DFT results

Compound	Space group	Case	Method	Remark	Adsorption energy per H atom relative to ½ H2 (negative = bound, no ZPE) [eV]
tetragonal tantalum monophosphide (TaP)	I41md	substrate-free layer, 1.14 nm thick, parallel to the (001) plane, 8 atomic layers, unlike faces with the top one Ta-terminated, with 9 H atoms/nm² adsorbed in an ordered layer on the top face	r2SCAN	not checked against measurements; for the clean film: magnetic here, unlike the bulk, perhaps spuriously	-1.06